formula & system & theory & ¹⁴N isotropic hyperfine coupling constant [MHz] & nitrogen-14 anisotropic hyperfine parameter (A∥ − a)/2 [MHz] & C$_Q$(¹⁴N) [MHz] & asymmetry parameter η & Voronoi spin population of the atom [electrons] & PAW-sphere s spin population of the atom [electrons] \\
\hline
w-aluminium nitride & point defect $\mathrm{Co_{Al}}$, charge -1, spin 3/2, about C3v symmetry, nucleus: N with 3 Al at 1.84 to 1.86 Å and 1 Co at 2.02 Å, 2.02 Å from the atom with the most spin, mean of 3 alike & HSE06 & 3.35 & 0.74 & 0.21 & 0.52 & 0.060 & 0.004 \\